{"formula": "amorphous ternary oxide containing indium and zinc in a mole ratio of 5 to 1", "case": "O atom (neighbours In at 2.10 Å (which has 5 O), In at 2.14 Å (5 O), In at 2.19 Å (5 O); 3.18 Å from the defect) at an O vacancy (charge +2; the missing O was bonded to 3 In; nearest metals In at 2.3 Å, In at 2.5 Å, In at 3.2 Å, In at 3.6 Å and In at 3.7 Å), broadening = 1 eV, energy calibrated to expt. ZnO peak", "xc": "r²SCAN with a full core hole", "remark": "such values missed their lab check; a learned potential made the glass; includes a lasting rearrangement of the glass", "O K-edge absorption onset at a cross section of 0.25 Mb [eV]": 530.87, "centre of gravity of the oxygen K-edge X-ray absorption spectrum over 528–548 eV [eV]": 538.09, "photon energy of the 1st of 5 absorption maxima at the oxygen K edge [eV]": 532.0, "absorption peak position E_peak at the O K edge (peak 2 of 5) [eV]": 533.6, "O K-edge absorption peak energy (3rd of 5 peaks) [eV]": 535.1, "oxygen K-edge absorption peak energy (4th of 5 peaks) [eV]": 537.0}
{"formula": "amorphous InGaZnO4 cooled from the melt at 3 K/ps", "case": "O atom (neighbours Ga at 1.84 Å (which has 4 O), Ga at 1.86 Å (4 O), In at 2.16 Å (5 O)), no defects, quench #6, broadening = 1 eV, energy calibrated to expt. ZnO peak", "xc": "r²SCAN with half a core hole", "remark": "such values missed their lab check; a learned potential made the glass", "O K-edge absorption onset at a cross section of 0.25 Mb [eV]": 532.55, "centre of gravity of the oxygen K-edge X-ray absorption spectrum over 528–548 eV [eV]": 539.12, "photon energy of the 1st of 2 absorption maxima at the oxygen K edge [eV]": 535.6, "absorption peak position E_peak at the O K edge (peak 2 of 2) [eV]": 539.2}
{"formula": "amorphous ternary oxide containing gallium and zinc in a mole ratio of 2 to 1", "case": "O atom (of those within 4 Å) whose 1s level changes most at an O vacancy (charge 0)", "xc": "LAK with a full core hole on r²SCAN geometries", "remark": "such values missed their lab check; a learned potential made the glass; some sites include a lasting rearrangement of the glass", "mean O K-edge absorption onset over 32 sites (cross-section threshold 0.25 Mb, 1 eV broadening, calibrated to the measured ZnO peak) [eV]": 532.27, "O K-edge XANES onset energy (minimum across 32 sites, 0.25 Mb cross-section criterion, 1 eV broadening, energy scale aligned with the measured ZnO peak) [eV]": 531.24, "maximum O K-edge absorption onset over 32 sites (cross-section threshold 0.25 Mb, 1 eV broadening, calibrated to the measured ZnO peak) [eV]": 533.14, "O K-edge onset std. dev. (1σ, 32 sites) [eV]": 0.48, "O K-edge absorption onset averaged over the 11 sites bonded to 2 Ga and 1 Zn (0.25 Mb threshold, 1 eV broadening, calibrated to the measured ZnO peak) [eV]": 532.12, "arithmetic mean of the oxygen K-edge onsets of the 13 sites whose bonding environment is 3 Ga (defined at 0.25 Mb, 1 eV spectral broadening, energy axis calibrated with the measured ZnO peak) [eV]": 532.54}
{"formula": "amorphous In-Zn oxide (In:Zn = 2:1)", "case": "O atom (neighbours Zn at 2.05 Å (which has 4 O), In at 2.14 Å (5 O), In at 2.23 Å (6 O), In at 2.25 Å (5 O)), defect-free, quenched sample 2, 1 eV broadening, energy scale calibrated to ZnO's measured peak", "xc": "r²SCAN with half a core hole", "remark": "such values missed their lab check; a learned potential made the glass", "O K-edge absorption onset at a cross section of 0.25 Mb [eV]": 531.58, "centre of gravity of the oxygen K-edge X-ray absorption spectrum over 528–548 eV [eV]": 538.01, "photon energy of the 1st of 2 absorption maxima at the oxygen K edge [eV]": 534.0, "absorption peak position E_peak at the O K edge (peak 2 of 2) [eV]": 541.6}
{"formula": "a-InGaZnO (In:Ga:Zn = 3:2:1)", "case": "O atom (neighbours Ga at 1.91 Å (which has 5 O), Zn at 1.97 Å (4 O), Ga at 1.98 Å (4 O), In at 2.23 Å (6 O); 2.34 Å from the defect) at an O vacancy (charge 0; the missing O was bonded to 1 In, 2 Ga and 1 Zn; nearest metals In at 1.6 Å, Ga at 1.6 Å, Ga at 2.7 Å, Zn at 3.1 Å and Ga at 3.2 Å), broadening = 1 eV, energy calibrated to expt. ZnO peak", "xc": "LAK with a full core hole on r²SCAN geometries", "remark": "such values missed their lab check; a learned potential made the glass; the structure isn't a minimum in HSE06", "O K-edge absorption onset at a cross section of 0.25 Mb [eV]": 532.34, "centre of gravity of the oxygen K-edge X-ray absorption spectrum over 528–548 eV [eV]": 538.79, "photon energy of the 1st of 3 absorption maxima at the oxygen K edge [eV]": 534.8, "absorption peak position E_peak at the O K edge (peak 2 of 3) [eV]": 537.6, "O K-edge absorption peak energy (3rd of 3 peaks) [eV]": 540.1}
{"formula": "a-InGaZnO (In:Ga:Zn = 1:1:4)", "case": "O atom (neighbours Ga at 1.86 Å (which has 4 O), Zn at 1.93 Å (4 O), In at 2.13 Å (3 O); 2.64 Å from the defect) at an O vacancy (charge 0; the missing O was bonded to 1 In and 2 Zn; nearest metals Zn at 1.6 Å, Zn at 1.7 Å, In at 1.8 Å, Zn at 2.8 Å and In at 3.0 Å), broadening = 1 eV, energy calibrated to expt. ZnO peak", "xc": "r²SCAN with half a core hole", "remark": "such values missed their lab check; a learned potential made the glass", "O K-edge absorption onset at a cross section of 0.25 Mb [eV]": 531.57, "centre of gravity of the oxygen K-edge X-ray absorption spectrum over 528–548 eV [eV]": 538.58, "photon energy of the 1st of 2 absorption maxima at the oxygen K edge [eV]": 536.5, "absorption peak position E_peak at the O K edge (peak 2 of 2) [eV]": 543.5}
{"formula": "amorphous Ga-Zn oxide (Ga:Zn = 1:1)", "case": "O atom (neighbours Ga at 1.88 Å (which has 5 O), Zn at 1.91 Å (4 O), Zn at 1.98 Å (5 O), Zn at 2.34 Å (5 O)), defect-free, quenched sample 4, 1 eV broadening, energy scale calibrated to ZnO's measured peak", "xc": "r²SCAN with a full core hole", "remark": "such values missed their lab check; a learned potential made the glass", "O K-edge absorption onset at a cross section of 0.25 Mb [eV]": 532.34, "centre of gravity of the oxygen K-edge X-ray absorption spectrum over 528–548 eV [eV]": 538.78, "photon energy of the 1st of 3 absorption maxima at the oxygen K edge [eV]": 534.3, "absorption peak position E_peak at the O K edge (peak 2 of 3) [eV]": 537.9, "O K-edge absorption peak energy (3rd of 3 peaks) [eV]": 547.1}
{"formula": "amorphous ternary oxide containing indium and gallium in a mole ratio of 2 to 1", "case": "O atom (of a hydroxyl; neighbours In at 2.19 Å (which has 6 O), In at 2.34 Å (6 O), In at 2.49 Å (6 O); H at 0.979 Å; 0.98 Å from the defect) at interstitial H (charge +1; as a hydroxyl; nearest metals In at 2.5 Å, In at 2.7 Å, In at 2.7 Å, In at 2.8 Å and In at 2.9 Å), broadening = 1 eV, energy calibrated to expt. ZnO peak", "xc": "r²SCAN with half a core hole", "remark": "such values missed their lab check; a learned potential made the glass", "O K-edge absorption onset at a cross section of 0.25 Mb [eV]": 532.63, "centre of gravity of the oxygen K-edge X-ray absorption spectrum over 528–548 eV [eV]": 539.71, "photon energy of the 1st of 3 absorption maxima at the oxygen K edge [eV]": 534.1, "absorption peak position E_peak at the O K edge (peak 2 of 3) [eV]": 540.1, "O K-edge absorption peak energy (3rd of 3 peaks) [eV]": 547.2}
{"formula": "a-InGaZnO (In:Ga:Zn = 10:1:1)", "case": "O atom (neighbours Ga at 1.85 Å (which has 4 O), In at 2.15 Å (6 O), In at 2.17 Å (5 O), In at 2.31 Å (6 O)), no defects, quench #5, broadening = 1 eV, energy calibrated to expt. ZnO peak", "xc": "r²SCAN with a full core hole", "remark": "such values missed their lab check; a learned potential made the glass", "O K-edge absorption onset at a cross section of 0.25 Mb [eV]": 532.09, "centre of gravity of the oxygen K-edge X-ray absorption spectrum over 528–548 eV [eV]": 538.74, "photon energy of the 1st of 2 absorption maxima at the oxygen K edge [eV]": 534.3, "absorption peak position E_peak at the O K edge (peak 2 of 2) [eV]": 540.7}
{"formula": "a-InGaZnO (In:Ga:Zn = 5:1:6)", "case": "O atom (of those within 4 Å) whose 1s level changes most at an O vacancy (charge +2)", "xc": "r²SCAN with a full core hole", "remark": "such values missed their lab check; a learned potential made the glass; some sites aren't minima in HSE06; some sites include a lasting rearrangement of the glass", "mean O K-edge absorption onset over 28 sites (cross-section threshold 0.25 Mb, 1 eV broadening, calibrated to the measured ZnO peak) [eV]": 531.45, "O K-edge XANES onset energy (minimum across 28 sites, 0.25 Mb cross-section criterion, 1 eV broadening, energy scale aligned with the measured ZnO peak) [eV]": 530.46, "maximum O K-edge absorption onset over 28 sites (cross-section threshold 0.25 Mb, 1 eV broadening, calibrated to the measured ZnO peak) [eV]": 532.27, "O K-edge onset std. dev. (1σ, 28 sites) [eV]": 0.49, "O K-edge absorption onset averaged over the 3 sites bonded to 2 In and 1 Zn (0.25 Mb threshold, 1 eV broadening, calibrated to the measured ZnO peak) [eV]": 531.07, "arithmetic mean of the oxygen K-edge onsets of the 3 sites whose bonding environment is 4 In (defined at 0.25 Mb, 1 eV spectral broadening, energy axis calibrated with the measured ZnO peak) [eV]": 530.95}
{"formula": "a-InGaZnO (In:Ga:Zn = 5:1:3)", "case": "O atom (neighbours Ga at 1.90 Å (which has 4 O), Zn at 1.91 Å (4 O), In at 2.13 Å (6 O), Ga at 2.25 Å (5 O)), no defects, quench #6, broadening = 1 eV, energy calibrated to expt. ZnO peak", "xc": "r²SCAN with a full core hole", "remark": "such values missed their lab check; a learned potential made the glass", "O K-edge absorption onset at a cross section of 0.25 Mb [eV]": 532.57, "centre of gravity of the oxygen K-edge X-ray absorption spectrum over 528–548 eV [eV]": 538.63, "photon energy of the 1st of 2 absorption maxima at the oxygen K edge [eV]": 534.5, "absorption peak position E_peak at the O K edge (peak 2 of 2) [eV]": 537.4}
{"formula": "amorphous ternary oxide containing indium and zinc in a mole ratio of 1 to 3", "case": "O atom (neighbours Zn at 1.99 Å (which has 3 O), Zn at 2.06 Å (4 O), In at 2.12 Å (5 O), In at 2.19 Å (6 O); 2.0 Å from the defect) at an O vacancy (charge 0; the missing O was bonded to 3 In and 1 Zn; nearest metals In at 1.8 Å, In at 2.0 Å, Zn at 2.5 Å, In at 2.7 Å and In at 3.5 Å), broadening = 1 eV, energy calibrated to expt. ZnO peak", "xc": "r²SCAN with a full core hole", "remark": "such values missed their lab check; a learned potential made the glass; it may ionize in a larger cell", "O K-edge absorption onset at a cross section of 0.25 Mb [eV]": 531.66, "centre of gravity of the oxygen K-edge X-ray absorption spectrum over 528–548 eV [eV]": 538.48, "photon energy of the 1st of 3 absorption maxima at the oxygen K edge [eV]": 533.9, "absorption peak position E_peak at the O K edge (peak 2 of 3) [eV]": 539.3, "O K-edge absorption peak energy (3rd of 3 peaks) [eV]": 543.5}
{"formula": "a-InGaZnO (In:Ga:Zn = 1:3:6)", "case": "O atom (neighbours Ga at 1.94 Å (which has 5 O), Zn at 2.04 Å (4 O), Zn at 2.19 Å (4 O), Zn at 2.22 Å (5 O)), no defects, quench #5, broadening = 1 eV, energy calibrated to expt. ZnO peak", "xc": "r²SCAN with a full core hole", "remark": "such values missed their lab check; a learned potential made the glass", "O K-edge absorption onset at a cross section of 0.25 Mb [eV]": 531.63, "centre of gravity of the oxygen K-edge X-ray absorption spectrum over 528–548 eV [eV]": 538.40, "photon energy of the 1st of 3 absorption maxima at the oxygen K edge [eV]": 533.9, "absorption peak position E_peak at the O K edge (peak 2 of 3) [eV]": 537.3, "O K-edge absorption peak energy (3rd of 3 peaks) [eV]": 545.9}
{"formula": "amorphous ternary oxide containing indium and gallium in a mole ratio of 1 to 5", "case": "O atom (neighbours Ga at 1.84 Å (which has 4 O), Ga at 1.90 Å (5 O), Ga at 2.00 Å (5 O)), no defects, quench #2, broadening = 1 eV, energy calibrated to expt. ZnO peak", "xc": "LAK with a full core hole on r²SCAN geometries", "remark": "such values missed their lab check; a learned potential made the glass", "O K-edge absorption onset at a cross section of 0.25 Mb [eV]": 532.85, "centre of gravity of the oxygen K-edge X-ray absorption spectrum over 528–548 eV [eV]": 538.83, "photon energy of the 1st of 2 absorption maxima at the oxygen K edge [eV]": 534.8, "absorption peak position E_peak at the O K edge (peak 2 of 2) [eV]": 537.9}
{"formula": "amorphous ternary oxide containing indium and zinc in a mole ratio of 1 to 2", "case": "O atom (of those within 4 Å) whose 1s level changes most at an O vacancy (charge +2)", "xc": "LAK with a full core hole on r²SCAN geometries", "remark": "such values missed their lab check; a learned potential made the glass; some sites aren't minima in HSE06; some sites include a lasting rearrangement of the glass", "mean O K-edge absorption onset over 31 sites (cross-section threshold 0.25 Mb, 1 eV broadening, calibrated to the measured ZnO peak) [eV]": 531.37, "O K-edge XANES onset energy (minimum across 31 sites, 0.25 Mb cross-section criterion, 1 eV broadening, energy scale aligned with the measured ZnO peak) [eV]": 530.11, "maximum O K-edge absorption onset over 31 sites (cross-section threshold 0.25 Mb, 1 eV broadening, calibrated to the measured ZnO peak) [eV]": 532.06, "O K-edge onset std. dev. (1σ, 31 sites) [eV]": 0.40, "O K-edge absorption onset averaged over the 3 sites bonded to 2 In and 1 Zn (0.25 Mb threshold, 1 eV broadening, calibrated to the measured ZnO peak) [eV]": 531.20, "O K-edge absorption onset averaged over the 8 sites bonded to 2 In and 2 Zn (0.25 Mb threshold, 1 eV broadening, calibrated to the measured ZnO peak) [eV]": 531.50}
{"formula": "amorphous In-Ga-Zn oxide (In:Ga:Zn = 1:4:1)", "case": "O atom (of a hydroxyl; neighbours Ga at 1.86 Å (which has 4 O), Zn at 2.02 Å (5 O); H at 0.969 Å; 0.97 Å from the defect) at interstitial H (charge +1; as a hydroxyl; nearest metals Ga at 2.3 Å, Zn at 2.5 Å, Ga at 2.5 Å, Ga at 2.5 Å and Zn at 2.8 Å), 1 eV broadening, energy scale calibrated to ZnO's measured peak", "xc": "r²SCAN with half a core hole", "remark": "such values missed their lab check; a learned potential made the glass", "O K-edge absorption onset at a cross section of 0.25 Mb [eV]": 534.42, "centre of gravity of the oxygen K-edge X-ray absorption spectrum over 528–548 eV [eV]": 540.33, "photon energy of the 1st of 3 absorption maxima at the oxygen K edge [eV]": 537.1, "absorption peak position E_peak at the O K edge (peak 2 of 3) [eV]": 539.4, "O K-edge absorption peak energy (3rd of 3 peaks) [eV]": 542.8}